First-principles data

r²SCAN gives Pt4Zn5 (I4/mmm) a volume of 14.6 Å³/atom.
r2SCAN+rVV10 predicts that tetragonal Rb2CaSnO4(100) (I-4, #82) (remark: about 1.1 eV less on a face of like energy; a learned potential puts a cut that couldn't be used 0.06 J/m² lower) has a semilocal electron affinity of 3.12 eV and a semilocal ionisation energy of 6.42 eV.
r2SCAN+rVV10 gives RbGdZnSe3 (Cmcm) a formation energy of -1.62 eV/atom.
r2SCAN+rVV10 gives tetragonal Ag2CdGeSe4 (P-42m, #111) a formation energy of -0.32 eV/atom.